r²SCAN+U predicts that the manganese gallium fluoride MnGaF<sub>5</sub> in Immm, no. 71 has an electrons per atom (filled shells, Mn 3d) of 5.1, a band centre from the valence band top (filled shells, Mn 3d) of -1.85 eV, an electrons per atom (filled shells, Ga 4s) of 0.4, a band centre from the valence band top (filled shells, Ga 4s) of -7.90 eV, an electrons per atom (filled shells, Ga 4p) of 0.5 and a band centre from the valence band top (filled shells, Ga 4p) of -5.60 eV.

r²SCAN gives the barium lanthanum gallium oxide BaLaGaO<sub>4</sub> in P2<sub>1</sub>2<sub>1</sub>2<sub>1</sub>, no. 19 an electrons per atom (filled shells, Ga 4s) of 0.5, a band centre from the valence band top (filled shells, Ga 4s) of -4.71 eV, an electrons per atom (filled shells, Ga 4p) of 0.8, a band centre from the valence band top (filled shells, Ga 4p) of -2.58 eV, an electrons per atom (filled shells, O 2p) of 5.0 and a band centre from the valence band top (filled shells, O 2p) of -1.36 eV.

r²SCAN predicts that CaPtIn3 in Pnma has an electrons per atom (filled shells, Pt 5d) of 9.1, a band centre from the Fermi level (filled shells, Pt 5d) of -3.54 eV, an electrons per atom (filled shells, In 5s) of 1.2, a band centre from the Fermi level (filled shells, In 5s) of -5.71 eV, an electrons per atom (filled shells, In 5p) of 2.3 and a band centre from the Fermi level (filled shells, In 5p) of -3.08 eV.

r²SCAN gives La2Rh3Ge in R-3m an electrons per atom (filled shells, Ge 4s) of 1.3, a band centre from the Fermi level (filled shells, Ge 4s) of -9.48 eV, an electrons per atom (filled shells, Ge 4p) of 2.8 and a band centre from the Fermi level (filled shells, Ge 4p) of -3.49 eV.

r²SCAN gives Y<sub>2</sub>NiPdGa<sub>4</sub> intermetallic in Amm2, no. 38 an electrons per atom (filled shells, Y 4d) of 2.1, a band centre from the Fermi level (filled shells, Y 4d) of -2.49 eV, an electrons per atom (filled shells, Ni 3d) of 8.8, a band centre from the Fermi level (filled shells, Ni 3d) of -1.79 eV, an electrons per atom (filled shells, Pd 4d) of 9.2 and a band centre from the Fermi level (filled shells, Pd 4d) of -3.73 eV.

r²SCAN predicts that ordered YGa<sub>0.5</sub>Al<sub>1.5</sub> in Pmm2, no. 25 has an electrons per atom (filled shells, Al 3p) of 2.2 and a band centre from the Fermi level (filled shells, Al 3p) of -2.88 eV.

r²SCAN+rVV10 predicts that the silver mercury indium selenide AgHg<sub>2</sub>InSe<sub>4</sub> in I-42m, no. 121 has an electrons per atom (filled shells, In 5p) of 1.6, an electrons per atom (filled shells, Se 4p) of 4.8 and a band centre from the Fermi level (filled shells, Se 4p) of -2.73 eV.

r²SCAN+U predicts that B2 Ce1 F1 O4 in Pbca, no. 61 has an electrons per atom (filled shells, Ce 5d) of 1.0, a band centre from the valence band top (filled shells, Ce 5d) of -5.64 eV, an electrons per atom (filled shells, Ce 4f) of 1.2, a band centre from the valence band top (filled shells, Ce 4f) of -0.27 eV, an electrons per atom (filled shells, B 2p) of 1.1 and a band centre from the valence band top (filled shells, B 2p) of -7.58 eV.

r²SCAN gives the gadolinium yttrium oxide Gd<sub>3</sub>Y<sub>5</sub>O<sub>12</sub> in P1, no. 1 an electrons per atom (filled shells, Gd 5d) of 1.2, a band centre from the valence band top (filled shells, Gd 5d) of -2.06 eV, an electrons per atom (filled shells, Gd 4f) of 7.1, a band centre from the valence band top (filled shells, Gd 4f) of -1.82 eV, an electrons per atom (filled shells, Y 4d) of 1.2 and a band centre from the valence band top (filled shells, Y 4d) of -2.06 eV.

r²SCAN predicts that Ag2 O5 Si2 in Pbcn, no. 60 has an electrons per atom (filled shells, Ag 4d) of 9.9, a band centre from the valence band top (filled shells, Ag 4d) of -1.78 eV, an electrons per atom (filled shells, Si 3p) of 0.9, a band centre from the valence band top (filled shells, Si 3p) of -5.81 eV, an electrons per atom (filled shells, O 2p) of 5.2 and a band centre from the valence band top (filled shells, O 2p) of -3.98 eV.

r²SCAN+rVV10 gives C19H15BrO3 in P-1 an electrons per atom (filled shells, C 2p) of 2.7, a band centre from the valence band top (filled shells, C 2p) of -4.69 eV, an electrons per atom (filled shells, H 1s) of 0.7, a band centre from the valence band top (filled shells, H 1s) of -5.50 eV, an electrons per atom (filled shells, O 2p) of 4.4 and a band centre from the valence band top (filled shells, O 2p) of -3.84 eV.

r²SCAN predicts that Tb<sub>2</sub>Ni<sub>2</sub>Sn intermetallic in P4/mbm, no. 127 has an electrons per atom (filled shells, Tb 5d) of 2.3, a band centre from the Fermi level (filled shells, Tb 5d) of -2.37 eV, an electrons per atom (filled shells, Ni 3d) of 8.9, a band centre from the Fermi level (filled shells, Ni 3d) of -1.76 eV, an electrons per atom (filled shells, Sn 5s) of 1.4 and a band centre from the Fermi level (filled shells, Sn 5s) of -7.82 eV.

r²SCAN gives As1 Ba5 Ge2 in I4/mcm, no. 140 an electrons per atom (filled shells, Ba 5p) of 6.0, a band centre from the Fermi level (filled shells, Ba 5p) of -14.45 eV, an electrons per atom (filled shells, Ge 4s) of 1.7, a band centre from the Fermi level (filled shells, Ge 4s) of -7.77 eV, an electrons per atom (filled shells, Ge 4p) of 4.0 and a band centre from the Fermi level (filled shells, Ge 4p) of -1.59 eV.

r²SCAN predicts that the manganese carbide Mn<sub>3</sub>C in Pnma, no. 62 has an electrons per atom (filled shells, Mn 3d) of 5.6, a band centre from the Fermi level (filled shells, Mn 3d) of -2.70 eV, an electrons per atom (filled shells, C 2p) of 3.6 and a band centre from the Fermi level (filled shells, C 2p) of -4.85 eV.

r²SCAN predicts that Hf<sub>4</sub>Pd<sub>2</sub>In<sub>5</sub> intermetallic in P2/m, no. 10 has an electrons per atom (filled shells, Hf 5d) of 3.0, a band centre from the Fermi level (filled shells, Hf 5d) of -2.42 eV, an electrons per atom (filled shells, Pd 4d) of 9.1, a band centre from the Fermi level (filled shells, Pd 4d) of -4.31 eV, an electrons per atom (filled shells, In 5s) of 1.1 and a band centre from the Fermi level (filled shells, In 5s) of -6.07 eV.

r²SCAN predicts that Bi2 Cl1 O4 Pr1 in P4/mmm, no. 123 has an electrons per atom (filled shells, O 2p) of 4.9, a band centre from the valence band top (filled shells, O 2p) of -1.94 eV, an electrons per atom (filled shells, Cl 3p) of 5.6 and a band centre from the valence band top (filled shells, Cl 3p) of -1.67 eV.

r²SCAN+rVV10 predicts that the cesium potassium gold arsenide Cs<sub>2</sub>KAu<sub>3</sub>As<sub>2</sub> in R-3m, no. 166 has an electrons per atom (filled shells, Cs 5p) of 6.0, a band centre from the valence band top (filled shells, Cs 5p) of -9.02 eV, an electrons per atom (filled shells, K 3p) of 6.0, a band centre from the valence band top (filled shells, K 3p) of -15.44 eV, an electrons per atom (filled shells, Au 5d) of 9.7 and a band centre from the valence band top (filled shells, Au 5d) of -3.46 eV.

r²SCAN+rVV10 gives C<sub>7</sub>H<sub>11</sub>NO<sub>3</sub>S in Cc, no. 9 an electrons per atom (filled shells, C 2p) of 2.9, a band centre from the valence band top (filled shells, C 2p) of -4.83 eV, an electrons per atom (filled shells, H 1s) of 0.7, a band centre from the valence band top (filled shells, H 1s) of -4.91 eV, an electrons per atom (filled shells, O 2p) of 4.7 and a band centre from the valence band top (filled shells, O 2p) of -3.35 eV.

r²SCAN gives Hf3Ni4As4 in I-42m an electrons per atom (filled shells, As 4p) of 3.9 and a band centre from the valence band top (filled shells, As 4p) of -3.75 eV.

r²SCAN gives MgAu2ZnAl in P3m1 an electrons per atom (filled shells, Au 5d) of 9.7, a band centre from the Fermi level (filled shells, Au 5d) of -5.47 eV, an electrons per atom (filled shells, Zn 3d) of 10, a band centre from the Fermi level (filled shells, Zn 3d) of -7.50 eV, an electrons per atom (filled shells, Al 3p) of 2.8 and a band centre from the Fermi level (filled shells, Al 3p) of -3.40 eV.

r²SCAN gives Y<sub>2</sub>MnCu<sub>3</sub>Ga<sub>4</sub> intermetallic in P-4m2, no. 115 an electrons per atom (filled shells, Y 4d) of 2.1, a band centre from the Fermi level (filled shells, Y 4d) of -2.29 eV, an electrons per atom (filled shells, Mn 3d) of 5.5, a band centre from the Fermi level (filled shells, Mn 3d) of -2.98 eV, an electrons per atom (filled shells, Cu 3d) of 9.7 and a band centre from the Fermi level (filled shells, Cu 3d) of -3.43 eV.

r²SCAN+rVV10 gives Pb3GeBr6Cl2 in C2/m an electrons per atom (filled shells, Pb 6s) of 2.0, a band centre from the valence band top (filled shells, Pb 6s) of -6.74 eV, an electrons per atom (filled shells, Pb 6p) of 1.3, an electrons per atom (filled shells, Ge 4s) of 2.0, a band centre from the valence band top (filled shells, Ge 4s) of -6.09 eV and an electrons per atom (filled shells, Ge 4p) of 1.6.

r²SCAN+rVV10 predicts that NaAc2USe6 in R3 has an electrons per atom (filled shells, Ac 6d) of 1.7, an electrons per atom (filled shells, Ac 5f) of 0.4, a band centre from the valence band top (filled shells, Ac 5f) of -2.54 eV, an electrons per atom (filled shells, U 6d) of 2.6, an electrons per atom (filled shells, U 5f) of 2.8 and a band centre from the valence band top (filled shells, U 5f) of -0.60 eV.

r²SCAN predicts that Lu<sub>3</sub>Al<sub>5</sub>O<sub>12</sub> garnet has an electrons per atom (filled shells, Lu 5d) of 1.2, a band centre from the valence band top (filled shells, Lu 5d) of -2.72 eV, an electrons per atom (filled shells, Lu 4f) of 14, a band centre from the valence band top (filled shells, Lu 4f) of -1.54 eV, an electrons per atom (filled shells, Al 3p) of 0.7 and a band centre from the valence band top (filled shells, Al 3p) of -3.42 eV.